TS3 (Si–N bond cleavage by HF, Si nitride model cluster SiF$_3$-NHSiH$_3$, aqueous phase), 6 further explicit waters, etchant at 1 mol/L, associative path; at this point: Si-O forms
functional: B3LYP-D4/C-PCM
Si(central)–N(leaving) bond length: 1.838 angstrom
magnitude of the imaginary wavenumber: 52 cm-1
forming Si–O bond distance: 3.297 angstrom
angle of the bond being formed to the leaving-group bond: 69 °

the fifth transition state in the aqueous cleavage of the Si-N bond of Si(NH2)2(OH)-N(SiH3)2 (a cluster model of silicon nitride) by F⁻ with NH4⁺, 3 further explicit waters, etchant at 1 mol/L, its parts already together, associative path; at this point: Si-N breaks
functional: B3LYP-D4/C-PCM
Si(central)–N(leaving) bond length: 2.495 angstrom
magnitude of the imaginary wavenumber: 103 cm-1

the transition state of the gas-phase protolysis SiH3N(CH3)2 + H2O2 → SiH3OOH + HN(CH3)2, singlet path
functional: ωB97X-D3(BJ)
d(Si–N) of the breaking bond: 1.85 angstrom
Mayer bond order for the Si-N bond being cleaved: 0.81
d(H–O) of the breaking bond: 1.32 angstrom
Mayer bond order for the H-O bond being cleaved: 0.40
forming Si–O bond length: 2.25 angstrom
Mayer bond order of the forming Si-O bond: 0.37

gas-phase reaction MoO2Br2 + Si(NH2)(OSiH3)3 → MoO(OSi(OSiH3)3)(NH2)Br2, second reactant: a molecular model of an amino group on oxide; surface modeled: silicon oxynitride
functional: ωB97X-D3(BJ)
remark: the new group bends back onto the metal, which a surface may not allow
silicon–nitrogen distance across the broken bond in the product: 4.13 angstrom
Mayer bond order between the formerly bonded Si and N atoms in the product: 0.00
length of the newly formed Mo–N bond in the product: 1.89 angstrom
BO_Mayer(Mo–N) of the new bond in the product: 1.44
length of the newly formed Si–O bond in the product: 1.64 angstrom
BO_Mayer(Si–O) of the new bond in the product: 1.12

the transition state of the gas-phase ligand exchange V(N(CH3)2)4 + SiH2Cl2 → V(N(CH3)2)3Cl + SiH2ClN(CH3)2, doublet path
functional: ωB97X-D3(BJ)
forming Si–N bond length: 1.89 angstrom
Mayer bond order of the forming Si-N bond: 0.70

the sixth transition state in the aqueous cleavage of the Si-N bond of SiF3-NHSiF3 (a cluster model of silicon nitride) by HF2⁻, 3 further explicit waters, etchant at 1 mol/L, associative path; at this point: Si-N breaks
functional: B3LYP-D4/C-PCM
Si(central)–N(leaving) bond length: 2.800 angstrom
magnitude of the imaginary wavenumber: 43 cm-1

second transition state in the aqueous cleavage of the Si-N bond of Si(OSiH3)3-NHSiH3 (a cluster model of silicon oxynitride) by two HF, 3 further explicit waters, etchant at 1 mol/L, its parts already together, associative path; at this point: Si-N breaks
functional: B3LYP-D4/C-PCM
Si(central)–N(leaving) bond length: 2.488 angstrom
magnitude of the imaginary wavenumber: 165 cm-1

the second transition state in the aqueous cleavage of the Si-N bond of SiF2-NH in the ring SiF2NH(SiH2NH) (a cluster model of silicon nitride) by HF2⁻, 3 further explicit waters, etchant at 1 mol/L, associative path; at this point: 2 H transfers
functional: B3LYP-D4/C-PCM
Si(central)–N(leaving) bond length: 1.735 angstrom
magnitude of the imaginary wavenumber: 970 cm-1